{"formula": "hole-induced peroxide defect (self-trapped holes, net charge +2) in amorphous In-Ga-Zn oxide of atomic ratio In:Ga:Zn = 10:1:1", "case": "on atoms within a few Å of an O site at the top of the valence band, originally bonded to In at 2.04 Å, In at 2.06 Å, In at 2.11 Å, Fermi level at the conduction band minimum, against the perfect film", "xc": "HISS", "remark": "a learned potential made the glass; not checked against measurements, and a related check on crystals missed; one site in one model", "E^f (q = +2) [eV]": 3.08}
{"formula": "W(CH3)Cl4 on the (110) surface of tungsten", "xc": "RPBE//rev-vdW-DF2", "remark": "the same calculation in rev-vdW-DF2 missed its lab check", "ΔE_form (ref. W(s), CH4(g), HCl(g), H2(g)) [eV]": -2.68}
{"formula": "amorphous indium gallium zinc oxide (In:Ga:Zn = 2:3:1 in atomic ratio) with interstitial oxygen", "case": "at a site where it rests at charge 0 as a peroxide ion, with O bonded to Ga at 1.95 Å, In at 2.11 Å, and O bonded to Ga at 2.09 Å, In at 2.17 Å, In at 2.27 Å, Fermi level at the conduction band minimum, against ½O2", "xc": "DD-PBE0", "remark": "a learned potential made the glass; not checked against measurements, and a related check on crystals missed; one site in one model", "E^f (q = 0) [eV]": 0.92, "E^f (q = -2) [eV]": -2.30}
{"formula": "Co(CO)(NO) on the Al/Co-terminated (110) surface of CoAl", "xc": "RPBE//rev-vdW-DF2", "remark": "the same calculation in rev-vdW-DF2 missed its lab check", "formation energy (reference states: Co(s), CH4(g), H2O(g), NH3(g), H2(g)) [eV]": 3.89}
{"formula": "CH2OH adsorbed on Si-terminated PtSi(011) (axes b < a < c)", "xc": "RPBE//rev-vdW-DF2", "remark": "the same calculation in rev-vdW-DF2 missed its lab check", "formation energy (gas-phase references: CH4, H2O, H2) [eV]": 1.04}
{"formula": "Mo(HF)(NH)F3 on Mo/N-terminated β-Mo2N(001)", "xc": "optB88-vdW//rev-vdW-DF2", "remark": "the same calculation in rev-vdW-DF2 missed its lab check", "ΔE_form (ref. Mo(s), HF(g), NH3(g), H2(g)) [eV]": -5.48}
{"formula": "SiH2N(C(CH3)(NCH3))(CH3) adsorbed on Si-terminated NiSi2(111)", "xc": "r²SCAN+rVV10//rev-vdW-DF2", "remark": "the same calculation in rev-vdW-DF2 missed its lab check", "formation energy with CH4(g), NH3(g), SiH4(g) and H2(g) as reference species [eV]": 3.05}
{"formula": "N_O in amorphous In-Ga-Zn-O (In:Ga:Zn = 3:1:2)", "case": "at an O site originally bonded to In at 2.10 Å, In at 2.18 Å, In at 2.21 Å, In at 2.27 Å, Fermi level at the conduction band minimum, against ½N2 and ½O2", "xc": "r²SCAN", "remark": "a learned potential made the glass; not checked against measurements, and a related check on crystals missed; a single hole may be bound too weakly; one site in one model", "E^f (q = 0) [eV]": 4.83}
{"formula": "adsorbed CCCHCC on Sc–Si-terminated ScSi(010) (lattice constants ordered c < a < b)", "xc": "optB88-vdW//rev-vdW-DF2", "remark": "the same calculation in rev-vdW-DF2 missed its lab check", "formation energy relative to CH4(g) and H2(g) [eV]": 7.37}
{"formula": "SiCl2SiCl3 on the Mo/Si-terminated (110) surface of tetragonal MoSi2", "xc": "r²SCAN+rVV10//rev-vdW-DF2", "remark": "the same calculation in rev-vdW-DF2 missed its lab check", "formation energy (gas-phase references: HCl, SiH4, H2) [eV]": -6.34}
{"formula": "cyclo[CCHCHCHCHCH] adsorbed on Al-terminated γ-TiAl(110)", "xc": "rev-vdW-DF2", "remark": "this method missed its lab check", "formation energy relative to CH4(g) and H2(g) [eV]": 6.64}
{"formula": "CCHCHCHCCHC on the (211) surface of rhodium", "xc": "optB88-vdW//rev-vdW-DF2", "remark": "the same calculation in rev-vdW-DF2 missed its lab check", "formation energy relative to CH4(g) and H2(g) [eV]": 6.59}
{"formula": "CHCHCCHC on the (0001) surface of cobalt", "xc": "optB88-vdW//rev-vdW-DF2", "remark": "the same calculation in rev-vdW-DF2 missed its lab check", "formation energy relative to CH4(g) and H2(g) [eV]": 5.66}
{"formula": "AlClF adsorbed on Al/Ir-terminated IrAl(110)", "xc": "rev-vdW-DF2", "remark": "this method missed its lab check", "ΔE_form (ref. Al(s), HCl(g), HF(g), H2(g)) [eV]": -4.40}
{"formula": "W(OH)F4 on tetragonal WSi2(112) with Si termination", "xc": "optB88-vdW//rev-vdW-DF2", "remark": "the same calculation in rev-vdW-DF2 missed its lab check; some starts fell apart, so it may be short-lived", "ΔE_form (ref. W(s), HF(g), H2O(g), H2(g)) [eV]": -3.91}
{"formula": "CH3C(CH2)NC(CH3)N adsorbed on Cu(111)", "xc": "optB88-vdW//rev-vdW-DF2", "remark": "the same calculation in rev-vdW-DF2 missed its lab check", "formation energy (gas-phase references: CH4, NH3, H2) [eV]": 5.67}